MgO, at a pressure of 6 GPa by PBEsol on HSE06 bands with spin–orbit coupling => isotropically averaged electron mobility μe at 300 K 326.4 cm²/(V s); vs experiment: MgO (Fm-3m) at ambient pressure: electron mobility = 10 cm²/(V s)
zinc blende CdS in F4̄3m, #216 by PBEsol on HSE06 bands with spin–orbit coupling => isotropically averaged electron mobility μe at 300 K 384.4 cm²/(V s), average electron mobility in the strained plane at 300 K 384.4 cm²/(V s), electron drift mobility at 300 K, perpendicular to the strain plane 384.4 cm²/(V s), isotropically averaged hole mobility (T = 300 K) 29.28 cm²/(V s), μh (strain-plane average, 300 K) 29.28 cm²/(V s), hole mobility perpendicular to the strained plane at 300 K 29.28 cm²/(V s); vs experiment: electron mobility = 20 cm²/(V s) (sphalerite); CdS (hexagonal, P63mc): hole mobility = 50 cm²/(V s) (300 K, highest reported)
rutile SnO₂, (001) biaxial strain, ε = -3% by PBEsol on HSE06 bands with spin–orbit coupling => isotropically averaged electron mobility μe at 300 K 290.3 cm²/(V s), average electron mobility in the strained plane at 300 K 245.6 cm²/(V s), electron drift mobility at 300 K, perpendicular to the strain plane 379.6 cm²/(V s); vs experiment: unstrained SnO2 (rutile, P42/mnm): electron mobility = 240 cm²/(V s) (single crystal, 300 K, Hall mobility)
ordered Sc₀.₅Ga₀.₅N in R3̄m, #166, (0001) biaxial strain, ε = +0.5% by PBEsol on HSE06 bands with spin–orbit coupling => isotropically averaged electron mobility μe at 300 K 264.5 cm²/(V s), average electron mobility in the strained plane at 300 K 255.7 cm²/(V s), electron drift mobility at 300 K, perpendicular to the strain plane 282.0 cm²/(V s), isotropically averaged hole mobility (T = 300 K) 112.4 cm²/(V s), μh (strain-plane average, 300 K) 48.51 cm²/(V s), hole mobility perpendicular to the strained plane at 300 K 240.1 cm²/(V s)